TeSeO4 (Cc), (150) surface, ending in Se over O by r²SCAN => empty surface states below conduction bottom 0.12 eV, tensile surface stress averaged over directions 0.2 N/m
tetragonal Ruddlesden-Popper Sr3Hf2O7 (I4/mmm), (101) surface, ending in half a plane of Sr over O, Sr and O by r²SCAN => empty surface states below conduction bottom 0.64 eV, tensile surface stress averaged over directions 1.3 N/m